First-principles data

CdSiF6 (space group R-3), -1% biaxial strain in the (10-10) plane | SevenNet-0 (machine-learned potential) | strain-induced change in total energy 0.570 meV/atom | direction-averaged in-plane stress σip (positive for tension) -0.667 GPa
tetrapalladium sulfide (space group P-421c, No. 114), +3.6% uniaxial strain along [100] | PET-OMat-S (machine-learned potential) | strain-induced change in total energy 7.195 meV/atom | uniaxial tensile stress (negative in compression) 4.202 GPa
Al3InN6Sc2 (space group P-3m1, No. 164), +1.6% biaxial strain in the (0001) plane | GAM | strain-induced change in total energy 7.186 meV/atom | direction-averaged in-plane stress σip (positive for tension) 7.317 GPa
ordered Mg0.5Zn0.5O (space group Pmmn, No. 59), +1.5% biaxial strain in the (100) plane | DFT-r2SCAN | strain-induced change in total energy 4.650 meV/atom | direction-averaged in-plane stress σip (positive for tension) 5.232 GPa
2H-zinc monosulfide, +1% biaxial strain in the (10-10) plane | vdW-DF-cx | strain-induced change in total energy 1.790 meV/atom | direction-averaged in-plane stress σip (positive for tension) 1.288 GPa
GeSSnTe (space group R3m, No. 160), +1.6% biaxial strain in the (0001) plane | DFT-PBEsol | strain-induced change in total energy 3.386 meV/atom | direction-averaged in-plane stress σip (positive for tension) 1.394 GPa
geikielite (magnesium titanium trioxide) (space group R-3, No. 148), -2.4% uniaxial strain along [1-100] | rigid-ion Morse (force field) | strain-induced change in total energy 5.121 meV/atom | uniaxial tensile stress (negative in compression) -6.543 GPa
InN6Sc2Y3 (space group C2/m, No. 12), +3.6% uniaxial strain along [010] | DFT-PBEsol | strain-induced change in total energy 13.27 meV/atom | uniaxial tensile stress (negative in compression) 8.534 GPa
ordered AlP0.5As0.5 (space group P-4m2, No. 115), -3% biaxial strain in the (110) plane | DFT-PBEsol | strain-induced change in total energy 15.20 meV/atom | direction-averaged in-plane stress σip (positive for tension) -3.862 GPa
Al2As5Ga2In (space group I-4m2, No. 119), +3% uniaxial strain along [110] | DFT-r2SCAN | strain-induced change in total energy 5.211 meV/atom | uniaxial tensile stress (negative in compression) 2.396 GPa
GaIn2P3 (space group P3m1, No. 156), -0.75% biaxial strain in the (0001) plane | DFT-PBEsol | strain-induced change in total energy 1.298 meV/atom | direction-averaged in-plane stress σip (positive for tension) -1.130 GPa
AgAl2CuTe4 (space group I-4, No. 82), +3% biaxial strain in the (100) plane | optB88-vdW | strain-induced change in total energy 8.634 meV/atom | direction-averaged in-plane stress σip (positive for tension) 1.511 GPa
Sn3Ge8Pb (space group P3m1), -1.5% biaxial strain in the (11-20) plane | DFT-r2SCAN | strain-induced change in total energy 5.098 meV/atom | direction-averaged in-plane stress σip (positive for tension) -2.040 GPa
Ga3Al2P2Sb3 (space group R3m), -0.5% biaxial strain in the (0001) plane | DFT-PBEsol | strain-induced change in total energy 0.559 meV/atom | direction-averaged in-plane stress σip (positive for tension) -0.720 GPa
CuGa2LiSe4 (space group I-4, No. 82), +1.5% uniaxial strain along [110] | DFT-PBEsol | strain-induced change in total energy 0.956 meV/atom | uniaxial tensile stress (negative in compression) 0.920 GPa
ordered Al0.5In0.5O (space group I4mm, No. 107), +1% uniaxial strain along [110] | MACE-MPA-0 (machine-learned potential) | strain-induced change in total energy 1.062 meV/atom | uniaxial tensile stress (negative in compression) 2.173 GPa